Calculated properties

Q: What does RPBE give for O interstitial at an asymmetric CSL boundary in bcc Mo, Σ = 17, θ = 61.9°, boundary planes (1 -5 5)/(-7 -1 1) (MLFF-screened site, rank 19 out of 60 counting from the most stable, areal solute concentration 0.71 atoms/nm²) (remark: not checked against measurements)?
A: The solute segregation energy with respect to the most stable solute site in bulk Mo (negative for attraction) is -1.60 eV.